Simulation summary

orthorhombic Co1 Cr1 Mg1 S4 (space group No. 74), neutral Cr-on-Co antisite defect (Cr_{Co}), 28-site supercell by DFT (PBEsol) => mean outward shift of the defect site's first shell of neighbours 0.101 Å, largest shift of a host atom 0.109 Å
ScNi2Au (space group P4/mmm), neutral Sc vacancy, 32-atom cell by r2SCAN meta-GGA => mean outward shift of the defect site's first shell of neighbours -0.055 Å, largest shift of a host atom 0.086 Å
monoclinic C1 O1 Zr4 (space group No. 10), neutral vacancy on the Zr sublattice (V_{Zr}) (next to 1 C and 2 O), 24-site supercell by r2SCAN meta-GGA => mean outward shift of the defect site's first shell of neighbours 0.142 Å, largest shift of a host atom 0.158 Å
tetragonal Co1 Fe1 Ni1 Pd1 (space group No. 99), neutral Co-on-Pd antisite defect (Co_{Pd}), 32-site supercell by DFT (PBEsol) => mean outward shift of the defect site's first shell of neighbours -0.046 Å, largest shift of a host atom 0.054 Å
tetragonal Lu1 N1 O1 V1 (space group No. 123), neutral vacancy on the O sublattice (v_{O}), 32-site supercell by r2SCAN meta-GGA => mean outward shift of the defect site's first shell of neighbours -0.011 Å, largest shift of a host atom 0.023 Å
monoclinic Co1 Na1 Ni2 O6 (space group No. 12), neutral vacancy on the O sublattice (V_{O}) (site 1 of 2), 30-site supercell by HSE06 hybrid DFT => mean outward shift of the defect site's first shell of neighbours 0.001 Å, largest shift of a host atom 0.253 Å
Hf3TaS2Se6 (space group P2/m), neutral Se vacancy (next to 1 Hf and 2 Ta), 36-atom cell by r2SCAN+D3(BJ) => mean outward shift of the defect site's first shell of neighbours 0.414 Å, largest shift of a host atom 0.493 Å
ZrTi3C2 (space group P-3m1), neutral Zr-on-Ti antisite, 36-atom cell by r2SCAN meta-GGA => mean outward shift of the defect site's first shell of neighbours 0.049 Å, largest shift of a host atom 0.052 Å
hexagonal As1 C2 Hf4 Sn1 (space group No. 187), neutral vacancy on the As sublattice (V_{As}), 32-site supercell by r2SCAN meta-GGA => mean outward shift of the defect site's first shell of neighbours -0.016 Å, largest shift of a host atom 0.052 Å
trigonal Al3 As1 N2 (space group No. 156), neutral vacancy on the N sublattice (V_{N}) (site 1 of 4), 48-site supercell by r2SCAN meta-GGA => mean outward shift of the defect site's first shell of neighbours -0.119 Å, largest shift of a host atom 0.564 Å
tetragonal Mg4 Zr5 (space group No. 139), neutral Zr-on-Mg antisite defect (Zr_{Mg}), 27-site supercell by r2SCAN meta-GGA => mean outward shift of the defect site's first shell of neighbours -0.013 Å, largest shift of a host atom 0.095 Å
hexagonal Fe1 Si1 Ti1 (space group No. 189), neutral vacancy on the Ti sublattice (V_{Ti}), 27-site supercell by r2SCAN meta-GGA => mean outward shift of the defect site's first shell of neighbours -0.064 Å, largest shift of a host atom 0.264 Å